With BLYP, we obtain for Na2In3Br2Cl3 (Cm) an enthalpy of mixing ΔH_mix from the C2/m end members Na2In3Br5 and Na2In3Cl5 of 3.240 meV/atom.

With HSE06, we obtain for Na2In3BrCl4 (C2/m) (remark: doubtful: it includes the strain energy of another functional's geometry) an enthalpy of mixing ΔH_mix from the C2/m end members Na2In3Br5 and Na2In3Cl5 of -1.876 meV/atom.